DFT results

Formula, Space group, Case, Method, Remark, Result, expt.
Ga2Al4AsP2Sb3, Pm, -, PW91, -, me* 0.11 m₀, -
tetragonal RuO2(100), P42/mnm, 11.2 Å thick film, PBE, -, workfunction 5.7 eV, "RuO2 (tetragonal, P42/mnm): work function = 5.2 eV"
cubic InGa, Pm-3m, "neutral Ga vacancy, supercell size: 32 atoms", PBEsol, doubtful, electronic density of states near the Fermi level (within about 0.4 eV) 0.438 states/eV per atom, -
ZnCd5Te6, P31m, -, HSE06@PBE, -, theoretical largest energy gap near the Fermi level 1.679 eV; theoretical HOMO-LUMO energy gap ΔEHL 1.679 eV, -
alpha-Sn, Fd-3m, "(110) surface, 18.8 Å film, hydrogen-capped", PBE, doubtful, electronic density of states near the Fermi level (within about 0.2 eV) 0.022 states/eV per atom, -
hexagonal MoSSe, P63mc, "2D form, 3 layers thick", PBE+D3(BJ), doubtful, E_vac − E_VBM 3.8 eV, -
monoclinic Sn2AuAg4In5, Cm, -, SCAN, doubtful: it includes the strain energy of another functional's geometry, formation energy 0.0 eV per atom, -
rhombohedral SnSi4C5, R3m, "P dopant on a C site (site 5 of 5), substituted fraction x = 1/15", SevenNet-l3i5 (machine-learned potential), -, energy of substitution 0.6 eV, -
WMo3Te8, Pmm2, "neutral Te vacancy (site 2 of 4), 24-atom cell, from the pure elements", rev-vdW-DF2, -, energy of formation 2.9 eV, -
tetragonal TiCo, P4/mmm, -, r2SCAN, doubtful: it includes the strain energy of another functional's geometry, alloy formation energy referenced to the Fm-3m phases of titanium and cobalt -452.5 meV/atom, -
AlAs, -, -, PBEsol, -, unit-cell edge length a 5.681 Å; calculated density 3.691 g cm⁻³; mean nearest-neighbour (NN) spacing 2.460 Å; average bond length from As to its 4 closest atoms 2.460 Å, "a = 5.661 Å (zincblende, 298 K), density = 3.76 g/cm³ (cubic, 300 K)"
hexagonal Pd3Zn(0001), P63/mmc, 6.8 Å thick film, LDA, -, electronic density of states near the Fermi level (within about 0.2 eV) 1.176 states/eV per atom, -